Relaxed structures from a DFT study of one He atom on free-standing graphene with a 16-atom hole (four rings, fused as in pyrene) whose 10 rim atoms are replaced by O

They can include metastable forms, forms that only their symmetry keeps from distorting, and reference structures, such as a clean host or a free molecule. Many lattices were held, and may come from another functional. Learned potentials proposed many of the starting structures, and made any amorphous part.

A sheet (102 C, 1 He and 10 O atoms), relaxed in r2SCAN+rVV10:
113
Lattice="19.6483 0 0 -9.8242 17.0159 0 0 0 14" pbc="T T F"
C 11.686 0.349 6.747
C 14.182 0.333 6.748
O 4.262 0.438 6.748
C 6.724 0.356 6.748
C 9.205 0.356 6.747
C 14.2 1.738 6.748
C 4.337 1.801 6.748
C 6.759 1.764 6.747
C 9.22 1.767 6.747
C 11.704 1.763 6.747
O 3.112 2.413 6.748
C 12.949 2.447 6.747
C 5.517 2.481 6.747
C 7.982 2.47 6.747
C 10.461 2.478 6.747
O 15.401 2.452 6.748
C 3.031 3.843 6.748
C 15.419 3.85 6.748
O -1.752 3.91 6.748
O 0.534 3.902 6.748
C 5.506 3.912 6.747
C 7.983 3.899 6.747
C 10.458 3.887 6.747
C 12.939 3.874 6.747
C 1.812 4.547 6.748
C 4.27 4.585 6.748
C 6.74 4.609 6.747
C 9.211 4.6 6.746
C 11.7 4.589 6.747
C 14.179 4.578 6.748
C 16.627 4.567 6.748
C -0.61 4.657 6.748
C -3.054 6.002 6.748
C -0.611 6.018 6.748
C 1.836 5.991 6.748
C 4.285 6.012 6.748
C 6.748 6.026 6.747
C 9.211 6.026 6.747
C 11.687 6.016 6.747
C 14.15 5.999 6.748
C -1.853 6.736 6.748
C 0.635 6.725 6.748
C 3.063 6.717 6.748
C 5.52 6.729 6.748
C 7.985 6.734 6.747
C 10.446 6.739 6.747
C 12.909 6.717 6.747
C 15.365 6.721 6.748
C -4.295 8.15 6.748
C -1.853 8.148 6.748
C 0.621 8.142 6.748
C 3.067 8.144 6.748
C 12.904 8.148 6.747
C 5.523 8.155 6.748
C 7.979 8.158 6.747
C 10.439 8.153 6.747
C -3.08 8.868 6.748
C -0.615 8.863 6.748
C 1.844 8.858 6.748
C 4.301 8.861 6.748
C 6.757 8.871 6.748
C 9.203 8.874 6.747
C 11.676 8.868 6.747
C 14.118 8.866 6.748
C -5.541 10.295 6.748
C -3.085 10.299 6.748
C -0.622 10.277 6.748
C 1.839 10.282 6.748
C 4.304 10.287 6.748
C 6.76 10.299 6.748
C 9.189 10.291 6.748
C 11.677 10.28 6.748
C -4.326 11.017 6.748
C -1.863 11 6.748
C 0.613 10.99 6.748
C 3.075 10.989 6.748
C 5.539 11.004 6.748
C 7.988 11.025 6.748
C 10.434 10.998 6.748
C 12.878 11.014 6.748
C -6.803 12.448 6.749
C -4.355 12.438 6.749
C -1.876 12.427 6.748
C 0.613 12.416 6.748
C 3.083 12.407 6.748
C 5.554 12.43 6.748
C 10.433 12.359 6.749
C 8.012 12.469 6.748
C -3.115 13.142 6.749
C -0.634 13.129 6.748
C 1.841 13.117 6.748
C 4.318 13.103 6.748
O 9.29 13.115 6.749
O 11.575 13.106 6.749
C -5.595 13.166 6.749
C 6.793 13.173 6.748
C -0.637 14.538 6.748
C 1.842 14.546 6.748
C 4.307 14.535 6.748
O -5.577 14.564 6.75
C -3.125 14.568 6.748
O 6.712 14.603 6.749
C 0.604 15.249 6.747
C 5.487 15.215 6.748
C -4.376 15.278 6.749
C -1.88 15.253 6.748
C 3.065 15.252 6.748
O 5.562 16.578 6.748
C -4.358 16.683 6.748
C -1.862 16.667 6.748
C 0.619 16.66 6.747
C 3.099 16.66 6.748
He 9.375 16.626 7.254

A sheet (102 C, 1 He and 10 O atoms), relaxed in r2SCAN+rVV10:
113
Lattice="19.6483 0 0 -9.8242 17.0159 0 0 0 14" pbc="T T F"
C 11.686 0.349 6.879
C 14.182 0.333 6.88
O 4.262 0.438 6.88
C 6.724 0.356 6.88
C 9.205 0.356 6.879
C 14.199 1.738 6.88
C 4.337 1.801 6.88
C 6.759 1.764 6.879
C 9.22 1.767 6.879
C 11.704 1.763 6.879
O 3.111 2.413 6.88
C 12.948 2.447 6.879
C 5.516 2.481 6.88
C 7.982 2.47 6.879
C 10.461 2.478 6.879
O 15.401 2.452 6.88
C 3.031 3.843 6.88
C 15.418 3.85 6.88
O -1.752 3.91 6.88
O 0.534 3.902 6.88
C 5.506 3.912 6.88
C 7.983 3.899 6.879
C 10.458 3.887 6.879
C 12.938 3.874 6.88
C 1.812 4.547 6.88
C 4.27 4.586 6.88
C 6.74 4.609 6.88
C 9.211 4.601 6.879
C 11.7 4.589 6.879
C 14.179 4.579 6.88
C 16.627 4.568 6.88
C -0.61 4.657 6.88
C -3.055 6.002 6.88
C -0.611 6.018 6.881
C 1.836 5.991 6.88
C 4.285 6.012 6.88
C 6.748 6.026 6.88
C 9.211 6.026 6.879
C 11.687 6.016 6.879
C 14.15 5.999 6.88
C -1.853 6.736 6.88
C 0.635 6.725 6.88
C 3.063 6.717 6.88
C 5.519 6.729 6.88
C 7.984 6.734 6.88
C 10.445 6.739 6.88
C 12.909 6.717 6.88
C 15.364 6.721 6.88
C -4.295 8.15 6.88
C -1.853 8.148 6.88
C 0.621 8.142 6.881
C 3.067 8.145 6.88
C 12.904 8.148 6.88
C 5.523 8.155 6.88
C 7.979 8.158 6.88
C 10.439 8.153 6.88
C -3.08 8.868 6.88
C -0.616 8.864 6.88
C 1.844 8.858 6.88
C 4.301 8.861 6.88
C 6.756 8.872 6.88
C 9.203 8.874 6.88
C 11.676 8.868 6.88
C 14.118 8.867 6.88
C -5.541 10.295 6.88
C -3.085 10.299 6.88
C -0.622 10.278 6.88
C 1.839 10.282 6.88
C 4.304 10.288 6.88
C 6.76 10.299 6.88
C 9.189 10.291 6.88
C 11.676 10.28 6.88
C -4.326 11.018 6.88
C -1.863 11.001 6.88
C 0.613 10.99 6.88
C 3.075 10.99 6.88
C 5.539 11.004 6.88
C 7.988 11.025 6.88
C 10.434 10.998 6.88
C 12.878 11.014 6.88
C -6.803 12.449 6.881
C -4.355 12.438 6.88
C -1.876 12.427 6.88
C 0.613 12.416 6.88
C 3.083 12.407 6.88
C 5.554 12.43 6.88
C 10.433 12.359 6.88
C 8.011 12.469 6.88
C -3.115 13.142 6.88
C -0.634 13.129 6.88
C 1.84 13.117 6.88
C 4.318 13.104 6.88
O 9.29 13.115 6.88
O 11.575 13.106 6.88
C -5.595 13.166 6.881
C 6.793 13.173 6.88
C -0.638 14.538 6.88
C 1.842 14.546 6.88
C 4.307 14.535 6.88
O -5.577 14.564 6.881
C -3.125 14.569 6.88
O 6.712 14.603 6.88
C 0.604 15.249 6.88
C 5.486 15.215 6.88
C -4.376 15.278 6.88
C -1.88 15.253 6.88
C 3.064 15.253 6.88
O 5.562 16.577 6.88
C -4.358 16.684 6.88
C -1.862 16.667 6.88
C 0.619 16.66 6.879
C 3.099 16.66 6.88
He -9.35 16.684 7.121
